First-principles data

formula & case & method & remark & thermodynamically stable charge state for E$_F$ at the ZnO valence band maximum [e] & stable charge state at the CBM of ZnO [e] \\
\hline
O vacancy near the a-Al$_2$O$_3$/ZnO(11$\bar{2}$0) interface & d = 2.4 Å from interface 2 into ZnO, NN: 4 Zn & HSE06 & one site in one model; shallow levels aren't counted & 2 & 0.00 \\